According to r2SCAN, averaged at 300 K, NaLiMnSe₂ (sodium lithium manganese selenide) [P3m1] has an average hole effective mass of 1.19 m_e.
At the the Bethe-Salpeter equation (on r2SCAN's bands) level, Zr₂HS₃Br₃ [Cm] shows an exciton singlet–triplet splitting of 110.9 meV, a BSE-calculated electron–hole binding energy of the lowest-lying spin-singlet exciton of 0.490 eV and a splitting between the lowest singlet and the lowest bright exciton of 203 meV.
At the a learned potential, harmonic, on a structure that the potential relaxed and DFT didn't level, Li₂MgAu₃ intermetallic [P-3m1] (element: Au) shows a frequency of the softest zone-centre optic mode with a machine-learning interatomic potential (negative when imaginary) of 56 cm^-1, a ML-potential frequency of the top Gamma-point phonon excluding the LO shift of 382 cm^-1, a lowest phonon frequency at cell-doubling wavevectors from a machine-learning potential (negative if imaginary) of 31 cm^-1, a largest imaginary phonon frequency from a machine-learning potential (given as negative, 0 if none) of 0 cm^-1, a phonon ω_max (MLIP) of 388 cm^-1 and an average phonon frequency from a machine-learning interatomic potential of 194 cm^-1.
At the DFT (r2SCAN) level, Cu3S4 [P-3m1] shows a largest atomic magnetic moment of 0.29 μ_B, a spontaneous magnetization of 0.00 T, a magnitude of the spin polarisation P at the Fermi energy of 0.0 % and a FM stabilisation energy against the most favourable competing order of -7.5 meV per magnetic atom.